Computed values

| compound | system | functional | remark | segregation-induced change in GB specific resistance [fΩ m²] | specific resistance [fΩ m²] | ⟨R⟩, average electron reflection probability [%] | Landauer conductance divided by cross-sectional area [×10¹⁵ S/m²] |
|---|---|---|---|---|---|---|---|
| C on the Si site at the Σ11 (113)[1-10] symmetric tilt grain boundary of fluorite-structured CoSi<sub>2</sub> | areal solute density 1.07 atoms/nm² | PBEsol + Landauer transport | the same calculation in r2SCAN missed its lab check on pure metals' clean boundaries | 0.080 | 1.93 | 61.0 | 0.3159 |
| interstitial F at the Σ3 (111)[1-10] symmetric tilt grain boundary in CsCl-type RuAl | areal solute density 6.49 atoms/nm² | LAK + Landauer transport | the same calculation in r2SCAN missed its lab check on pure metals' clean boundaries; the functionals differ widely on the added resistance; may not be converged | 0.37 | 1.90 | 72.5 | 0.3819 |
| W solute at the bcc Mo Σ13 (431)[-111] STGB | taking the place of molybdenum atoms, 0.99 solute atoms per square nanometre | r2SCAN + Landauer transport | this method missed its lab check on pure metals' clean boundaries; the solute hardly binds there; the solute's site lies off the boundary plane; may not be converged | -0.002 | 0.809 | 48.9 | 0.6051 |
| titanium on the Ni sublattice at the Σ3 (112)[1-10] symmetric tilt grain boundary in NiAl with the CsCl structure | areal solute density 2.49 atoms/nm² | LAK + Landauer transport | the same calculation in r2SCAN missed its lab check on pure metals' clean boundaries; may not be converged | 0.41 | 0.716 | 42.8 | 0.5977 |